{"compound": "NaP3", "space_group": "C2221", "method": "r2SCAN", "volume [Å³ per atom]": 24.2}
{"compound": "AgGa3", "space_group": "Pm-3m", "method": "r2SCAN", "volume [Å³ per atom]": 17.7}
{"compound": "Li3CuS8", "space_group": "Pc", "method": "r2SCAN", "volume [Å³ per atom]": 17.6}
{"compound": "tetragonal Sc2O2Se", "space_group": "I4/mmm, no. 139", "method": "HSEsol", "volume [Å³ per atom]": 14.3}
{"compound": "monoclinic V5ReH3", "space_group": "Cm, no. 8", "method": "r2SCAN", "volume [Å³ per atom]": 9.8}
{"compound": "orthorhombic LaGe5", "space_group": "Immm, no. 71", "method": "PBEsol", "volume [Å³ per atom]": 20.5}
{"compound": "monoclinic TeS4O14", "space_group": "P2_1/c, no. 14", "method": "r2SCAN+rVV10", "volume [Å³ per atom]": 13.1}
{"compound": "triclinic Zn2PdV2O8", "space_group": "P-1, no. 2", "method": "r2SCAN", "volume [Å³ per atom]": 12.5}
{"compound": "tetragonal K4Ca4Mn8Sn3Sb5", "space_group": "P4mm, no. 99", "method": "r2SCAN", "volume [Å³ per atom]": 27.2}
{"compound": "tetragonal PrOs4B4", "space_group": "P4_2/n, no. 86", "method": "r2SCAN", "volume [Å³ per atom]": 12.8}
{"compound": "La4Al3", "space_group": "P6/mmm", "method": "PBEsol", "volume [Å³ per atom]": 26.5}
{"compound": "orthorhombic ReOsB4", "space_group": "Pmm2, no. 25", "method": "r2SCAN", "volume [Å³ per atom]": 9.1}